r2SCAN predicts that Al-terminated θ-CuAl2(110) with 8.0 H atoms per nm², deposited at random and annealed (mean of 2 samples, cut with its top layer 1.35 Å above the next (Al) layer, termination variant 1, 163 Å² surface cell) (remark: not checked against measurements) has a share of surface-reflected electrons that conserve k∥ of 0.39 and a probability of electron reflection into another band of 0.39.
r2SCAN predicts that hexagonal close-packed Ru(11$\bar{2}$0) with one F adsorbate per cell (80 Å² surface supercell) (remark: not checked against measurements) has a share of surface-reflected electrons that conserve k∥ of 0.76 and a probability of electron reflection into another band of 0.48.
r2SCAN gives fcc Cu(111) with one substitutional Al atom per cell in its top layer (89 Å² surface supercell) (remark: not checked against measurements) a share of surface-reflected electrons that conserve k∥ of 0.77 and a probability of electron reflection into another band of 0.00.
r2SCAN gives Si-terminated fluorite CoSi2(100) roughened by 0.5 monolayer of its own atoms on random lattice sites (mean of 2 samples, 113 Å² surface cell) (remark: not checked against measurements; the bare face reconstructs in this cell) a share of surface-reflected electrons that conserve k∥ of 0.41 and a probability of electron reflection into another band of 0.49.
r2SCAN predicts that CsCl-type ScAl(110) with a flat, clean surface (128 Å² surface cell) (remark: not checked against measurements; the bare face reconstructs in this cell) has a share of surface-reflected electrons that conserve k∥ of 0.94 and a probability of electron reflection into another band of 0.00.
r2SCAN gives MnP-type NiSi(010) roughened by 0.5 monolayer of its own atoms on random lattice sites (mean of 2 samples, 114 Å² surface cell) (remark: not checked against measurements) a share of surface-reflected electrons that conserve k∥ of 0.40 and a probability of electron reflection into another band of 0.60.
r2SCAN gives thin melt-and-quench SiO$_{2}$ overlayer on the (110) surface of bcc Mo (surface cell of 112 Å², layer of 40 atoms/nm², ensemble average over 2 samples) (remark: not checked against measurements; a learned potential made the layer) a share of surface-reflected electrons that conserve k∥ of 0.34 and a probability of electron reflection into another band of 0.42.
r2SCAN predicts that Os2Al3-type Ru2Al3(110) with one adsorbed C atom per cell (155 Å² surface cell) (remark: not checked against measurements) has a share of surface-reflected electrons that conserve k∥ of 0.72 and a probability of electron reflection into another band of 0.38.
r2SCAN predicts that Al-terminated CsCl-type NiAl(100) with 3.8 O atoms per nm², deposited at random and annealed (mean of 2 samples, 131 Å² surface cell) (remark: not checked against measurements) has a share of surface-reflected electrons that conserve k∥ of 0.28 and a probability of electron reflection into another band of 0.14.
r2SCAN gives D022 Al3Hf(112) under a thin melt-quenched TiN layer (layer of 45 atoms per nm², mean of 2 samples, 116 Å² surface cell) (remark: not checked against measurements; a learned potential made the layer; so thin a layer can crystallize, which makes the result depend on the cell) a share of surface-reflected electrons that conserve k∥ of 0.37 and a probability of electron reflection into another band of 0.36.
r2SCAN predicts that thin melt-quenched Cu$_{2}$O film on fcc Cu(100) (surface cell of 102 Å², layer of 38 atoms/nm², ensemble average over 2 samples) (remark: not checked against measurements; a learned potential made the layer) has a share of surface-reflected electrons that conserve k∥ of 0.15 and a probability of electron reflection into another band of 0.00.
r2SCAN predicts that CsCl-type OsAl(110) with one adsorbed C atom per cell (102 Å² surface cell) (remark: not checked against measurements; the bare face reconstructs in this cell) has a share of surface-reflected electrons that conserve k∥ of 0.69 and a probability of electron reflection into another band of 0.40.
r2SCAN predicts that L12 Al3Li(111) under a thin melt-quenched Al2O3 layer (surface cell of 111 Å², layer of 50 atoms/nm², ensemble average over 2 samples) (remark: not checked against measurements; a learned potential made the layer) has a share of surface-reflected electrons that conserve k∥ of 0.32 and a probability of electron reflection into another band of 0.53.
r2SCAN gives D019 Al3Y(0001) under a thin melt-quenched Al2O3 layer (surface cell of 137 Å², layer of 51 atoms/nm², ensemble average over 2 samples) (remark: not checked against measurements; a learned potential made the layer) a share of surface-reflected electrons that conserve k∥ of 0.38 and a probability of electron reflection into another band of 0.44.
r2SCAN predicts that P21/m AuAl(010) with a flat, clean surface (160 Å² surface cell, cell with β = 92°) (remark: not checked against measurements) has a share of surface-reflected electrons that conserve k∥ of 1 and a probability of electron reflection into another band of 0.17.
r2SCAN predicts that H/RuAl(100) (CsCl type, Al termination, 1 adatom/cell) (142 Å² surface supercell) (remark: not checked against measurements; a wider cell would probably scatter more) has a share of surface-reflected electrons that conserve k∥ of 0.98 and a probability of electron reflection into another band of 0.03.